Relaxed structures from a DFT study of Nb on Si's site at the Si core of the basal 30° Shockley partial in SiC (P63mc)

They can include metastable forms and reference structures, such as a clean host or a free molecule. Learned potentials proposed many of the starting structures, and made any amorphous part.

The defect in the dipole's cell (C448NbSi447, charge +1), relaxed in r2SCAN:
896
Lattice="19.1785 -20.1684 -0.681 18.2296 20.1684 0.7312 0 0 12.3107" pbc="T T T"
Si 11.868 0.265 0.046
Si 20.806 -2.199 0.129
C 15.393 -0.33 0.086
C 17.274 -17.955 0.196
Si 20.839 -17.332 0.198
C 20.891 -5.354 0.238
Si 19.098 -4.729 0.226
C 19.045 -2.834 0.156
C 24.398 -2.803 0.182
Si 15.487 -2.219 0.192
Si 26.152 -2.132 0.183
C 15.554 -15.433 0.29
C 20.888 -15.442 0.251
Si 19.115 -14.808 0.262
C 19.141 -12.913 0.292
C 24.502 -12.927 0.313
Si 15.586 -12.286 0.327
Si 20.925 -12.29 0.291
C 15.592 -10.403 0.326
C 20.931 -10.399 0.301
Si 17.368 -9.772 0.302
Si 22.711 -9.765 0.321
C 17.36 -7.879 0.282
C 22.702 -7.862 0.313
Si 15.58 -7.261 0.298
Si 20.913 -7.246 0.28
C 15.56 -5.376 0.27
Si 13.779 -4.756 0.311
Si 24.454 -4.702 0.273
C 13.74 -2.863 0.275
Si 10.25 -2.318 0.337
C 13.806 -12.902 0.367
C 10.257 -10.391 0.428
C 26.287 -10.403 0.382
Si 12.036 -9.773 0.377
Si 28.069 -9.771 0.449
C 12.033 -7.893 0.356
Si 10.253 -7.285 0.418
Si 26.275 -7.222 0.389
C 10.249 -5.414 0.421
C 26.265 -5.309 0.355
C 28.063 -7.851 0.475
Si 8.479 -4.785 0.496
C 8.487 -2.907 0.536
C 31.685 -5.354 0.6
Si 29.917 -4.72 0.569
Si 8.668 0.247 0.592
C 3.223 -2.845 0.668
C 30.039 -2.827 0.719
Si 5.002 -2.222 0.651
Si 31.817 -2.181 0.726
C 5.076 -0.327 0.75
Si 3.329 0.313 0.779
Si 35.432 0.325 0.844
C 31.894 -0.288 0.853
C 3.427 2.203 0.875
Si 7.052 2.787 0.938
Si 30.17 0.383 0.959
C 8.848 2.115 0.989
C 30.213 2.262 1.046
Si 33.747 2.85 0.969
C 7.091 4.685 0.996
Si 5.304 5.337 0.964
Si 7.111 7.858 1.039
Si 10.698 5.296 1.121
Si 32.02 5.379 1.075
C 10.69 7.213 1.123
Si 28.484 2.981 1.152
C 28.491 4.83 1.167
Si 26.709 5.424 1.242
C 26.708 7.298 1.233
Si 12.473 7.852 1.205
Si 28.488 7.907 1.174
C 12.464 9.756 1.215
Si 24.927 10.399 1.228
C 24.93 12.28 1.224
C 24.997 2.254 1.317
C 12.497 4.684 1.258
C 23.182 4.753 1.322
Si 16.076 5.349 1.327
Si 21.402 5.373 1.342
C 16.053 7.246 1.283
C 21.384 7.264 1.309
Si 17.828 7.875 1.304
Si 23.153 7.897 1.285
C 17.819 9.765 1.293
C 23.15 9.776 1.266
Si 14.251 10.387 1.262
Si 19.598 10.398 1.293
C 14.256 12.29 1.283
C 19.606 12.292 1.3
Si 12.478 12.916 1.25
Si 17.832 12.913 1.31
Si 23.16 12.908 1.27
C 17.857 14.804 1.341
C 23.176 14.791 1.302
Si 16.09 15.437 1.343
Si 21.414 15.431 1.338
Si 25.061 0.358 1.439
C 14.34 2.19 1.421
C 19.704 2.216 1.426
Si 12.523 2.786 1.353
Si 17.915 2.837 1.425
Si 23.218 2.867 1.371
C 17.865 4.726 1.358
C 16.143 17.334 1.407
Si 17.934 17.964 1.421
C 23.336 -0.297 1.524
Si 19.801 0.321 1.532
C 18.009 19.86 1.499
C 18.056 -0.321 1.572
Si 14.45 0.298 1.599
C 19.934 -17.958 1.723
Si 18.172 -17.326 1.744
C 16.389 -2.846 1.73
C 21.717 -2.823 1.692
Si 18.143 -2.21 1.683
Si 23.48 -2.18 1.688
C 12.662 -0.351 1.693
C 18.217 -15.438 1.796
Si 16.449 -14.803 1.828
Si 21.794 -14.815 1.798
C 21.819 -12.916 1.828
Si 18.252 -12.289 1.836
Si 23.606 -12.296 1.85
C 18.259 -10.402 1.839
Si 20.037 -9.769 1.837
C 14.693 -7.881 1.846
C 20.027 -7.873 1.821
Si 18.244 -7.253 1.814
C 18.221 -5.365 1.777
C 23.573 -5.337 1.814
Si 16.437 -4.739 1.791
Si 21.771 -4.72 1.772
C 27.223 -2.719 1.783
Si 12.826 -2.234 1.807
C 16.471 -12.912 1.857
Si 12.924 -12.273 1.917
C 12.927 -10.397 1.908
C 23.608 -10.398 1.866
Si 14.702 -9.77 1.867
Si 25.39 -9.765 1.912
C 25.383 -7.851 1.917
Si 12.912 -7.266 1.883
Si 23.59 -7.235 1.857
C 12.893 -5.38 1.866
Si 11.113 -4.758 1.944
Si 27.19 -4.663 1.893
Si 9.364 -9.774 1.976
C 9.362 -7.899 1.962
Si 7.59 -7.276 2.023
Si 28.965 -7.232 2.035
C 7.599 -5.401 2.046
C 11.066 -2.832 1.951
C 28.975 -5.322 2.054
Si 5.84 -4.75 2.106
Si 7.667 -2.259 2.118
Si 32.597 -4.723 2.169
C 5.878 -2.857 2.164
Si 2.354 -2.208 2.218
Si 29.071 -2.145 2.186
C 7.828 -0.367 2.195
C 32.669 -2.824 2.254
Si 34.459 -2.198 2.282
C 2.424 -0.314 2.296
Si 0.674 0.32 2.32
Si 6.028 0.287 2.278
C 34.532 -0.303 2.374
Si 32.78 0.338 2.419
Si 27.634 0.553 2.37
C 6.127 2.175 2.445
Si 4.346 2.82 2.431
C 29.279 -0.284 2.475
C 32.852 2.224 2.506
C 4.395 4.713 2.488
Si 9.781 2.727 2.619
Si 31.103 2.876 2.583
C 9.791 4.646 2.625
C 31.129 4.757 2.623
Si 8.001 5.308 2.559
C 8.008 7.222 2.583
C 27.62 2.37 2.711
Si 29.372 5.423 2.699
C 29.377 7.297 2.706
Si 9.792 7.848 2.651
C 9.786 9.757 2.677
Si 11.57 10.389 2.746
Si 25.849 2.922 2.827
C 25.827 4.792 2.799
Si 13.395 5.329 2.799
Si 24.053 5.399 2.845
C 13.375 7.232 2.759
C 18.721 7.255 2.85
C 24.043 7.282 2.821
Si 15.155 7.865 2.81
Si 20.494 7.884 2.846
Si 25.817 7.905 2.778
C 15.145 9.759 2.807
C 20.487 9.77 2.83
C 25.816 9.777 2.76
Si 16.928 10.393 2.829
Si 22.263 10.402 2.81
C 11.57 12.3 2.772
C 16.935 12.29 2.843
C 22.269 12.29 2.812
Si 15.158 12.912 2.833
Si 20.498 12.914 2.84
C 11.607 2.136 2.895
C 22.354 2.23 2.929
Si 15.238 2.824 2.949
C 15.191 4.714 2.867
C 20.526 4.736 2.893
Si 18.744 5.361 2.889
C 15.186 14.806 2.866
C 20.52 14.801 2.872
Si 18.755 15.435 2.891
C 18.801 17.33 2.95
C 26.052 -0.249 2.986
Si 22.438 0.337 3.044
C 17.036 2.206 2.974
Si 20.573 2.849 2.951
C 15.401 -0.334 3.13
C 20.694 -0.311 3.09
Si 17.146 0.311 3.086
C 19.043 -2.834 3.236
C 24.447 -2.788 3.248
Si 20.803 -2.199 3.21
C 17.275 -17.955 3.275
Si 20.84 -17.332 3.274
C 20.889 -15.442 3.328
Si 19.116 -14.808 3.339
C 15.56 -5.376 3.344
C 20.89 -5.355 3.317
Si 19.097 -4.729 3.305
Si 24.473 -4.693 3.347
C 13.74 -2.867 3.332
Si 15.487 -2.222 3.256
Si 26.233 -2.119 3.263
Si 11.791 0.254 3.295
C 15.555 -15.432 3.368
C 13.807 -12.901 3.445
C 19.141 -12.913 3.369
C 24.499 -12.924 3.39
Si 15.586 -12.286 3.403
Si 20.925 -12.291 3.369
C 15.592 -10.403 3.4
C 20.93 -10.399 3.378
Si 17.368 -9.772 3.378
Si 22.711 -9.766 3.399
C 12.033 -7.893 3.434
C 17.36 -7.88 3.358
C 22.701 -7.865 3.391
Si 15.58 -7.261 3.375
Si 20.912 -7.247 3.358
C 26.281 -5.299 3.424
Si 13.78 -4.758 3.383
C 10.256 -10.389 3.507
C 26.287 -10.405 3.459
Si 12.036 -9.773 3.453
Si 28.069 -9.773 3.527
Si 10.252 -7.286 3.486
Si 26.282 -7.216 3.463
C 10.248 -5.416 3.492
C 28.065 -7.857 3.552
Si 8.477 -4.791 3.585
Si 29.898 -4.703 3.631
C 8.474 -2.917 3.647
Si 10.229 -2.317 3.598
C 31.676 -5.349 3.677
C 3.224 -2.844 3.74
C 29.947 -2.804 3.715
Si 5.003 -2.221 3.721
Si 31.765 -2.184 3.789
C 5.085 -0.327 3.793
Si 3.334 0.312 3.836
Si 8.594 0.262 3.841
C 31.867 -0.29 3.943
Si 35.434 0.325 3.924
C 3.43 2.202 3.95
Si 30.113 0.361 4.025
Si 7.037 2.802 4.023
Si 33.748 2.851 4.047
Si 5.301 5.342 4.043
C 8.813 2.139 4.085
C 30.208 2.245 4.12
C 7.083 4.695 4.075
Si 7.111 7.857 4.117
C 10.218 -0.507 4.16
Si 28.476 2.932 4.237
C 28.487 4.803 4.248
Si 10.7 5.296 4.196
Si 32.022 5.38 4.154
C 10.691 7.212 4.199
C 12.503 4.689 4.329
Si 26.712 5.417 4.321
C 26.71 7.295 4.311
Si 12.473 7.851 4.282
Si 28.487 7.909 4.253
C 12.465 9.753 4.293
C 23.15 9.776 4.344
Si 14.25 10.388 4.339
Si 24.927 10.4 4.306
C 24.93 12.281 4.3
Si 12.475 12.92 4.327
Si 23.16 12.909 4.346
C 24.997 2.261 4.389
Si 12.537 2.796 4.424
Si 23.221 2.868 4.446
C 17.863 4.725 4.436
C 23.182 4.754 4.399
Si 16.075 5.348 4.405
Si 21.403 5.374 4.419
C 16.052 7.245 4.361
C 21.384 7.265 4.387
Si 17.828 7.875 4.382
Si 23.153 7.897 4.362
C 17.819 9.765 4.37
Si 19.598 10.398 4.371
C 14.254 12.291 4.36
C 19.606 12.291 4.379
Si 17.832 12.913 4.388
C 17.858 14.803 4.42
C 23.176 14.792 4.375
Si 16.091 15.437 4.421
Si 21.414 15.431 4.414
Si 25.106 0.371 4.495
C 14.357 2.192 4.493
C 19.701 2.216 4.505
Si 17.912 2.836 4.504
C 16.149 17.333 4.489
Si 17.936 17.964 4.502
C 23.359 -0.29 4.581
Si 19.79 0.321 4.611
C 18.01 19.86 4.579
C 12.846 -0.367 4.75
C 18.037 -0.32 4.652
Si 14.535 0.298 4.661
C 19.938 -17.959 4.801
Si 18.174 -17.327 4.821
Si 21.777 -4.718 4.845
C 16.377 -2.843 4.809
C 21.729 -2.821 4.762
Si 18.134 -2.209 4.76
Si 23.498 -2.175 4.75
C 18.218 -15.439 4.874
Si 16.45 -14.803 4.906
Si 21.791 -14.811 4.877
C 16.471 -12.911 4.935
C 21.817 -12.914 4.906
Si 18.252 -12.289 4.913
Si 23.606 -12.296 4.928
C 18.258 -10.402 4.917
C 23.608 -10.398 4.944
Si 14.706 -9.776 4.945
Si 20.036 -9.769 4.914
C 14.704 -7.894 4.924
C 20.026 -7.873 4.898
Si 18.242 -7.253 4.892
Si 23.592 -7.234 4.931
C 12.926 -5.419 4.944
C 18.217 -5.365 4.855
C 23.578 -5.337 4.884
Si 16.431 -4.738 4.869
C 27.198 -2.731 4.88
Si 12.872 -2.261 4.88
Si 12.924 -12.272 4.994
C 12.928 -10.396 4.985
Si 25.391 -9.764 4.988
C 9.365 -7.891 5.041
C 25.385 -7.849 4.991
Si 12.929 -7.286 4.961
Si 11.153 -4.838 5.018
Si 27.186 -4.662 4.972
C 11.166 -3.008 5.02
Si 9.366 -9.77 5.054
Si 7.589 -7.278 5.102
Si 28.964 -7.231 5.109
C 7.591 -5.406 5.126
C 28.972 -5.324 5.127
Si 5.831 -4.756 5.184
Si 32.59 -4.725 5.24
C 5.845 -2.87 5.244
Si 7.604 -2.251 5.199
Si 29.021 -2.145 5.224
C 32.646 -2.828 5.314
Si 2.363 -2.209 5.296
C 7.616 -0.358 5.296
Si 34.446 -2.2 5.35
C 2.443 -0.313 5.372
C 34.533 -0.305 5.447
Si 0.683 0.319 5.397
Si 5.931 0.303 5.369
C 29.163 -0.263 5.527
Si 32.783 0.334 5.48
C 6.103 2.189 5.526
Si 4.336 2.832 5.511
C 32.852 2.222 5.581
C 4.389 4.721 5.566
Si 8.003 5.309 5.636
Si 9.8 2.74 5.687
Si 31.101 2.867 5.65
C 9.797 4.653 5.702
C 31.128 4.752 5.698
C 8.008 7.221 5.661
Si 9.793 7.846 5.729
C 27.591 2.371 5.783
Si 29.373 5.423 5.768
C 13.374 7.229 5.838
C 29.378 7.297 5.78
C 9.787 9.754 5.755
C 25.816 9.779 5.837
Si 11.57 10.389 5.822
C 11.569 12.3 5.849
C 10.245 -0.515 5.899
Si 25.835 2.93 5.9
C 15.189 4.713 5.947
C 25.822 4.797 5.878
Si 13.393 5.325 5.88
Si 24.05 5.402 5.922
C 18.722 7.255 5.927
C 24.042 7.284 5.899
Si 15.154 7.864 5.888
Si 20.494 7.884 5.924
Si 25.817 7.905 5.855
C 15.144 9.758 5.884
C 20.487 9.77 5.908
Si 16.927 10.392 5.907
Si 22.264 10.402 5.888
C 16.934 12.29 5.921
C 22.27 12.291 5.889
Si 15.157 12.913 5.909
Si 20.499 12.914 5.918
C 15.183 14.807 5.942
C 20.522 14.801 5.949
C 25.945 -0.285 6.041
C 11.638 2.155 5.955
C 22.358 2.23 6.005
Si 15.234 2.823 6.029
Si 20.575 2.848 6.027
C 20.528 4.736 5.97
Si 18.745 5.361 5.966
Si 18.757 15.436 5.968
C 18.807 17.33 6.028
Si 22.448 0.337 6.107
Si 27.587 0.555 6.143
C 17.034 2.206 6.056
C 15.393 -0.33 6.241
C 20.701 -0.312 6.16
Si 11.868 0.265 6.201
Si 17.141 0.312 6.184
C 19.043 -2.834 6.308
C 24.422 -2.802 6.327
Si 15.487 -2.219 6.347
Si 20.804 -2.2 6.279
Si 26.194 -2.138 6.329
C 17.274 -17.956 6.352
Si 20.839 -17.332 6.353
C 15.554 -15.433 6.445
C 20.889 -15.442 6.406
Si 19.116 -14.808 6.418
C 19.141 -12.913 6.447
Si 20.925 -12.291 6.447
C 17.36 -7.88 6.438
Si 20.913 -7.247 6.434
C 15.559 -5.376 6.425
C 20.89 -5.356 6.39
Si 19.098 -4.73 6.38
Si 24.464 -4.7 6.423
C 13.739 -2.863 6.43
C 13.806 -12.903 6.523
C 24.501 -12.927 6.468
Si 15.585 -12.287 6.482
C 15.592 -10.404 6.481
C 20.93 -10.399 6.456
C 26.286 -10.406 6.536
Si 12.036 -9.773 6.532
Si 17.368 -9.772 6.457
Si 22.711 -9.766 6.475
C 12.033 -7.893 6.512
C 22.701 -7.864 6.466
Si 15.58 -7.261 6.453
Si 26.279 -7.218 6.539
C 26.275 -5.303 6.502
Si 13.779 -4.756 6.466
Si 10.25 -2.318 6.492
C 10.257 -10.391 6.584
Si 28.069 -9.774 6.603
C 28.063 -7.859 6.628
Si 10.253 -7.285 6.573
C 10.249 -5.414 6.577
Si 8.479 -4.785 6.652
Si 29.896 -4.706 6.692
C 8.487 -2.906 6.691
C 29.941 -2.805 6.749
Si 8.668 0.247 6.747
C 31.674 -5.35 6.754
C 3.224 -2.845 6.824
Si 5.002 -2.222 6.807
Si 31.762 -2.191 6.85
C 5.076 -0.327 6.905
Si 3.33 0.313 6.935
C 31.882 -0.297 7.001
Si 35.431 0.324 6.997
C 3.428 2.203 7.031
Si 30.145 0.346 7.074
C 8.848 2.115 7.145
Si 7.052 2.787 7.094
Si 33.746 2.849 7.122
Si 5.304 5.337 7.12
C 30.202 2.24 7.19
C 7.091 4.685 7.151
Si 32.02 5.377 7.229
Si 7.111 7.857 7.194
Si 28.479 2.973 7.303
C 28.491 4.825 7.322
Si 10.698 5.296 7.277
C 10.69 7.212 7.278
Si 28.487 7.906 7.33
C 12.497 4.684 7.413
Si 26.709 5.421 7.397
C 16.053 7.246 7.438
C 26.709 7.297 7.388
Si 12.473 7.851 7.36
Si 23.153 7.897 7.44
C 12.465 9.753 7.37
C 17.819 9.765 7.448
C 23.15 9.776 7.422
Si 14.25 10.387 7.417
Si 19.598 10.398 7.448
Si 24.927 10.399 7.384
C 14.254 12.291 7.438
C 24.93 12.28 7.379
Si 12.475 12.919 7.403
Si 23.16 12.908 7.426
C 24.996 2.252 7.47
Si 12.524 2.786 7.509
Si 23.219 2.866 7.525
C 17.865 4.726 7.513
C 23.181 4.752 7.477
Si 16.076 5.349 7.482
Si 21.402 5.373 7.497
C 21.384 7.264 7.465
Si 17.828 7.875 7.459
C 19.605 12.292 7.456
Si 17.831 12.913 7.464
C 17.857 14.804 7.497
C 23.176 14.791 7.457
Si 16.089 15.437 7.496
Si 21.414 15.43 7.494
Si 25.06 0.355 7.583
C 14.34 2.19 7.577
C 19.705 2.216 7.581
Si 17.915 2.837 7.581
C 16.143 17.333 7.559
Si 17.934 17.964 7.575
C 18.056 -0.322 7.727
C 23.332 -0.299 7.673
Si 19.801 0.321 7.686
C 18.009 19.86 7.654
C 21.71 -2.825 7.837
Si 18.143 -2.21 7.837
Si 23.471 -2.184 7.822
C 12.662 -0.351 7.849
Si 14.45 0.298 7.754
C 19.934 -17.959 7.878
Si 18.172 -17.326 7.898
C 18.221 -5.365 7.932
Si 16.437 -4.739 7.946
Si 21.769 -4.721 7.921
C 16.389 -2.846 7.885
C 18.217 -15.439 7.952
Si 16.45 -14.803 7.983
Si 21.794 -14.815 7.954
C 16.471 -12.912 8.012
C 21.818 -12.917 7.984
Si 18.252 -12.289 7.991
Si 23.605 -12.296 8.005
C 18.259 -10.402 7.994
C 23.607 -10.399 8.021
Si 14.702 -9.771 8.023
Si 20.037 -9.769 7.992
C 14.693 -7.881 8.001
C 20.028 -7.873 7.976
Si 12.912 -7.266 8.039
Si 18.244 -7.253 7.969
Si 23.59 -7.237 8.008
C 12.893 -5.38 8.022
C 23.57 -5.341 7.961
Si 27.18 -4.665 8.044
C 27.191 -2.728 7.954
Si 12.826 -2.234 7.962
Si 12.924 -12.273 8.072
C 12.927 -10.398 8.063
Si 9.364 -9.774 8.131
Si 25.39 -9.766 8.064
C 9.362 -7.899 8.118
C 25.382 -7.855 8.066
Si 11.113 -4.758 8.099
C 11.066 -2.832 8.106
Si 7.59 -7.276 8.178
Si 28.963 -7.236 8.182
C 7.599 -5.401 8.201
C 28.969 -5.327 8.195
Si 5.84 -4.75 8.261
Si 32.591 -4.727 8.314
C 5.878 -2.856 8.32
Si 7.667 -2.259 8.273
Si 29.032 -2.162 8.259
C 32.651 -2.827 8.382
Si 2.354 -2.208 8.373
Si 34.451 -2.199 8.423
C 7.828 -0.367 8.351
Si 6.028 0.287 8.433
C 2.424 -0.313 8.451
C 34.529 -0.305 8.525
Si 0.674 0.32 8.475
Si 27.624 0.547 8.504
C 29.266 -0.302 8.627
Si 32.777 0.335 8.557
C 6.127 2.175 8.601
Si 4.346 2.82 8.586
C 4.395 4.713 8.643
C 32.849 2.221 8.657
Si 31.098 2.865 8.725
Si 8.001 5.308 8.714
C 8.008 7.222 8.739
Si 9.781 2.727 8.775
C 9.791 4.646 8.78
C 31.126 4.75 8.775
Si 9.792 7.847 8.807
C 9.786 9.756 8.834
C 27.617 2.363 8.866
Si 29.371 5.42 8.852
C 13.375 7.232 8.915
C 29.377 7.295 8.861
Si 25.817 7.904 8.933
C 25.816 9.776 8.915
Si 11.57 10.388 8.9
C 11.569 12.299 8.927
Si 25.848 2.919 8.98
C 15.191 4.714 9.022
C 20.527 4.736 9.048
C 25.827 4.79 8.954
Si 13.395 5.329 8.954
Si 18.744 5.361 9.044
Si 24.053 5.398 9
C 18.721 7.255 9.005
C 24.043 7.281 8.977
Si 15.155 7.864 8.965
Si 20.494 7.884 9.001
C 15.145 9.758 8.962
C 20.487 9.77 8.985
Si 16.927 10.392 8.984
Si 22.263 10.402 8.965
C 16.934 12.29 8.999
C 22.269 12.29 8.967
Si 15.157 12.912 8.986
Si 20.498 12.914 8.995
C 15.183 14.806 9.019
C 20.52 14.801 9.027
Si 18.755 15.435 9.045
C 26.038 -0.252 9.137
C 11.607 2.136 9.051
C 17.037 2.206 9.129
C 22.355 2.229 9.084
Si 15.238 2.824 9.104
Si 20.573 2.848 9.106
C 18.801 17.329 9.104
C 20.694 -0.312 9.244
Si 17.146 0.311 9.242
Si 22.438 0.336 9.196
C 15.402 -0.334 9.285
C 17.273 -17.955 9.428
Si 20.84 -17.332 9.429
C 19.042 -2.835 9.39
C 24.4 -2.795 9.386
Si 15.488 -2.222 9.412
Si 20.802 -2.2 9.361
Si 26.16 -2.126 9.382
Si 11.791 0.255 9.45
C 15.555 -15.433 9.522
C 20.889 -15.442 9.483
Si 19.116 -14.808 9.495
C 19.141 -12.913 9.525
C 24.499 -12.924 9.546
Si 20.925 -12.291 9.524
C 20.93 -10.399 9.534
Si 17.368 -9.772 9.534
C 17.36 -7.88 9.514
C 22.702 -7.865 9.545
Si 15.581 -7.261 9.53
Si 20.913 -7.246 9.513
C 15.561 -5.376 9.5
C 20.89 -5.355 9.47
Si 13.781 -4.758 9.539
Si 19.097 -4.73 9.459
Si 24.455 -4.698 9.494
C 13.741 -2.867 9.487
C 13.807 -12.903 9.599
Si 15.586 -12.287 9.558
C 15.592 -10.404 9.556
C 26.287 -10.403 9.614
Si 12.036 -9.774 9.608
Si 22.711 -9.767 9.553
C 12.033 -7.893 9.589
Si 10.252 -7.286 9.641
Si 26.274 -7.227 9.613
C 10.248 -5.416 9.647
C 26.263 -5.317 9.566
C 10.256 -10.39 9.662
Si 28.07 -9.771 9.683
C 28.064 -7.851 9.708
Si 8.477 -4.791 9.74
C 31.682 -5.359 9.831
Si 29.906 -4.741 9.751
C 8.475 -2.917 9.802
C 29.994 -2.85 9.754
Si 10.229 -2.317 9.753
C 3.224 -2.845 9.895
Si 5.003 -2.221 9.876
Si 31.797 -2.181 9.929
C 5.085 -0.327 9.948
Si 3.333 0.312 9.991
Si 8.595 0.262 9.997
C 31.875 -0.293 10.093
Si 35.433 0.324 10.075
C 3.43 2.202 10.105
Si 30.131 0.361 10.154
C 8.813 2.139 10.241
Si 7.037 2.802 10.179
Si 33.746 2.85 10.199
C 7.083 4.696 10.231
Si 5.301 5.342 10.198
C 10.218 -0.507 10.315
C 30.207 2.241 10.273
Si 32.021 5.378 10.306
Si 7.111 7.858 10.272
Si 28.473 2.93 10.387
C 28.487 4.801 10.403
Si 10.7 5.296 10.351
C 10.69 7.213 10.355
Si 12.473 7.851 10.438
Si 28.487 7.908 10.407
C 12.464 9.755 10.449
C 24.997 2.261 10.545
C 12.503 4.689 10.484
Si 26.711 5.417 10.475
C 16.052 7.245 10.516
C 21.384 7.265 10.542
C 26.71 7.294 10.466
Si 17.828 7.875 10.537
Si 23.153 7.897 10.517
C 17.819 9.764 10.526
C 23.15 9.776 10.499
Si 14.251 10.386 10.495
Si 19.598 10.398 10.526
Si 24.927 10.4 10.461
C 14.256 12.288 10.516
C 19.605 12.291 10.534
C 24.93 12.281 10.456
Si 12.478 12.912 10.48
Si 17.831 12.913 10.543
Si 23.16 12.909 10.501
C 23.176 14.792 10.53
Si 25.102 0.373 10.647
C 14.357 2.191 10.649
Si 12.537 2.796 10.58
Si 23.22 2.867 10.601
C 17.864 4.725 10.591
C 23.181 4.753 10.554
Si 16.075 5.348 10.56
Si 21.403 5.374 10.574
C 17.857 14.804 10.575
Si 16.089 15.436 10.574
Si 21.414 15.431 10.569
C 16.142 17.333 10.637
C 23.357 -0.29 10.738
C 19.702 2.215 10.66
Si 17.913 2.835 10.659
Si 17.933 17.964 10.653
C 18.009 19.859 10.733
C 18.038 -0.32 10.808
Si 14.535 0.297 10.816
Si 19.791 0.32 10.766
C 21.719 -2.822 10.919
Si 18.136 -2.209 10.916
Si 23.481 -2.175 10.903
C 12.847 -0.366 10.905
C 19.937 -17.96 10.956
Si 18.173 -17.327 10.976
C 18.217 -15.439 11.029
Si 21.791 -14.811 11.032
Si 18.242 -7.253 11.047
C 18.218 -5.364 11.011
C 23.574 -5.337 11.041
Si 16.432 -4.738 11.024
Si 21.772 -4.718 11.001
C 16.379 -2.843 10.964
C 27.016 -2.782 10.986
Si 12.872 -2.261 11.036
Si 16.449 -14.803 11.061
C 16.471 -12.911 11.09
C 21.817 -12.914 11.062
Si 12.925 -12.272 11.148
Si 18.252 -12.289 11.069
Si 23.605 -12.296 11.083
C 12.928 -10.396 11.14
C 18.258 -10.402 11.072
C 23.608 -10.398 11.1
Si 14.707 -9.776 11.1
Si 20.036 -9.769 11.07
Si 25.39 -9.765 11.144
C 14.704 -7.894 11.079
C 20.027 -7.872 11.054
C 25.383 -7.851 11.147
Si 12.929 -7.286 11.116
Si 23.59 -7.235 11.086
C 12.927 -5.419 11.099
Si 27.13 -4.692 11.119
Si 9.366 -9.77 11.209
C 9.365 -7.891 11.196
Si 11.153 -4.838 11.173
C 11.167 -3.009 11.175
Si 7.589 -7.278 11.257
Si 28.96 -7.224 11.267
C 7.591 -5.406 11.281
C 28.963 -5.28 11.282
Si 5.831 -4.756 11.34
Si 32.594 -4.728 11.395
C 5.845 -2.87 11.399
Si 7.603 -2.251 11.355
Nb 28.975 -2.196 11.389
C 32.651 -2.827 11.469
Si 2.361 -2.209 11.451
Si 34.455 -2.199 11.504
C 7.616 -0.358 11.451
C 2.442 -0.313 11.527
Si 5.931 0.303 11.525
C 34.535 -0.305 11.602
Si 0.682 0.319 11.552
Si 32.789 0.339 11.637
C 29.197 -0.194 11.731
C 6.102 2.189 11.681
C 32.853 2.223 11.735
Si 4.336 2.832 11.666
C 4.389 4.721 11.721
Si 9.8 2.74 11.842
Si 31.104 2.871 11.806
Si 8.003 5.309 11.791
C 8.008 7.222 11.817
C 27.59 2.378 11.941
C 9.797 4.653 11.857
C 31.128 4.753 11.851
Si 29.372 5.424 11.921
C 29.378 7.297 11.935
Si 9.793 7.847 11.885
C 9.786 9.756 11.911
C 25.821 4.799 12.034
Si 13.393 5.325 12.035
C 13.374 7.229 11.994
Si 15.154 7.863 12.044
Si 25.817 7.906 12.01
C 15.145 9.758 12.04
C 25.816 9.779 11.992
Si 11.568 10.391 11.978
Si 22.263 10.403 12.043
C 11.566 12.307 12.006
C 22.27 12.291 12.045
C 10.245 -0.515 12.054
C 11.638 2.155 12.11
Si 25.831 2.934 12.056
C 15.189 4.713 12.103
C 20.528 4.735 12.125
Si 18.745 5.361 12.122
Si 24.049 5.403 12.078
C 18.722 7.255 12.083
C 24.042 7.284 12.054
Si 20.494 7.884 12.079
C 20.487 9.77 12.063
Si 16.928 10.392 12.062
C 16.934 12.29 12.076
Si 15.158 12.911 12.065
Si 20.499 12.915 12.073
C 15.185 14.806 12.097
C 20.521 14.802 12.104
Si 18.756 15.436 12.123
C 25.943 -0.281 12.2
C 17.034 2.206 12.211
C 22.359 2.229 12.161
Si 15.234 2.823 12.185
Si 20.575 2.848 12.183
C 18.804 17.331 12.182
C 20.703 -0.312 12.318
Si 17.142 0.312 12.34
Si 22.449 0.337 12.266
Si 27.575 0.574 12.326
